Simulation summary

Q: What does r²SCAN+D3(BJ) give for Y3CuO6 (P2/m)?
A: The ε∞ (isotropic average) is 5.157 and the long-wavelength refractive index n∞ averaged over polarisation directions is 2.271.

Q: What does DFT (PBEsol) give for BiCa2K2As (#99) (+1.5% equibiaxial strain in (001)) (remark: doubtful)?
A: The ε∞ (isotropic average) is 6.685 and the long-wavelength refractive index n∞ averaged over polarisation directions is 2.586.

Q: What does AK13 give for ZrCdNa2O4 (#82)?
A: The ε∞ (isotropic average) is 2.832, the long-wavelength refractive index n∞ averaged over polarisation directions is 1.683 and the linear birefringence (e-ray index minus o-ray index) is 0.069.

Task: estimate the r2SCAN meta-GGA result for MgTlInCl4 (Cm).
Answer: ε∞ (isotropic average) 3.846 and long-wavelength refractive index n∞ averaged over polarisation directions 1.961

Q: What does DFT (PBEsol) give for Li2BF5 (I41/amd)?
A: The ε∞ (isotropic average) is 1.906, the long-wavelength refractive index n∞ averaged over polarisation directions is 1.381 and the linear birefringence (e-ray index minus o-ray index) is -0.011.

Task: estimate the DFT (PBEsol) result for Cd4ZnS5 (R3m) (remark: doubtful).
Answer: ε∞ (isotropic average) 6.393 and long-wavelength refractive index n∞ averaged over polarisation directions 2.528

Q: What does r2SCAN meta-GGA give for Au2KCs3AsP (#6) (remark: doubtful)?
A: The ε∞ (isotropic average) is 6.273 and the long-wavelength refractive index n∞ averaged over polarisation directions is 2.505.

Q: What does r2SCAN meta-GGA give for Au2La2S5O (#1) (remark: doubtful)?
A: The ε∞ (isotropic average) is 8.424 and the long-wavelength refractive index n∞ averaged over polarisation directions is 2.902.

Measurements on GaAgSe2 (I-42d) find an electronic permittivity of 6.8 (298 K) and a refractive index of 2.57 (chalcopyrite).
Task: estimate the r²SCAN+D3(BJ) result for chalcopyrite GaAgSe2 (remark: doubtful).
Answer: ε∞ (isotropic average) 7.735 and long-wavelength refractive index n∞ averaged over polarisation directions 2.781

Task: estimate the r2SCAN meta-GGA result for Rb3KCs4Te4 (#215).
Answer: ε∞ (isotropic average) 3.256, long-wavelength refractive index n∞ averaged over polarisation directions 1.804 and linear birefringence (e-ray index minus o-ray index) 0.000

Task: estimate the r2SCAN meta-GGA result for ZrMg2O4 (#12).
Answer: ε∞ (isotropic average) 3.290 and long-wavelength refractive index n∞ averaged over polarisation directions 1.814

Task: estimate the DFT (PBEsol) result for Zn2HgMgSe4 (#115) (remark: doubtful).
Answer: ε∞ (isotropic average) 7.913 and long-wavelength refractive index n∞ averaged over polarisation directions 2.813

Task: estimate the DFT (PBEsol) result for Ag4Cl3Br (#221).
Answer: ε∞ (isotropic average) 5.759, long-wavelength refractive index n∞ averaged over polarisation directions 2.400 and linear birefringence (e-ray index minus o-ray index) 0.000

Task: estimate the DFT (PBEsol) result for AuGaO3 (#65) (remark: doubtful).
Answer: ε∞ (isotropic average) 6.939 and long-wavelength refractive index n∞ averaged over polarisation directions 2.634

Task: estimate the DFT (PBEsol) result for InLi5O4 (#12).
Answer: ε∞ (isotropic average) 3.551 and long-wavelength refractive index n∞ averaged over polarisation directions 1.885

Q: What does DFT (PBEsol) give for TiSiO4 (#65) (remark: doubtful)?
A: The ε∞ (isotropic average) is 5.714, the direction-averaged lattice contribution to the thermal conductivity at 300 K is 23.89 W/(m·K), the orientation-averaged phonon thermal conductivity at 300 K for isotopically pure material is 24.08 W/(m·K) and the long-wavelength refractive index n∞ averaged over polarisation directions is 2.390.